{"formula": "Zn2TeSe", "sg": "I-42d", "xc": "r2SCAN+rVV10", "formation energy [eV/atom]": -0.67}
{"formula": "TiVGaC", "sg": "P-3m1", "xc": "DFT-r2SCAN", "formation energy [eV/atom]": -0.71}
{"formula": "V4GaC3", "sg": "P63/mmc", "xc": "DFT-PBEsol", "formation energy [eV/atom]": -0.60}
{"formula": "Ni3B", "sg": "Pnma", "case": "no spin", "lab value": "Ni3B (orthorhombic, Pnma): formation enthalpy -88.9 kJ/mol (298 K)", "xc": "DFT-r2SCAN", "formation energy [eV/atom]": -0.24}
{"formula": "RhCaSr2", "sg": "Pnma", "xc": "DFT-r2SCAN", "formation energy [eV/atom]": -0.22}
{"formula": "LiPt2", "sg": "Fd-3m", "xc": "DFT-r2SCAN", "formation energy [eV/atom]": -0.47}
{"formula": "W7Ta", "sg": "Im-3m", "xc": "DFT-r2SCAN", "formation energy [eV/atom]": -0.06}
{"formula": "Ga2Al4O9", "sg": "P-3c1", "xc": "DFT-r2SCAN", "formation energy [eV/atom]": -2.89}
{"formula": "Sc2Dy3Te7", "sg": "C2/m", "xc": "DFT-r2SCAN", "formation energy [eV/atom]": -1.54}
{"formula": "CuHf2As", "sg": "P2_1/m", "xc": "r2SCAN+rVV10", "formation energy [eV/atom]": -0.72}
{"formula": "ZrAl8Ca3O16", "sg": "Cm", "xc": "DFT-r2SCAN", "formation energy [eV/atom]": -3.22}
{"formula": "FeZrSi", "sg": "Pnma", "case": "no spin", "xc": "DFT-r2SCAN", "formation energy [eV/atom]": -0.63}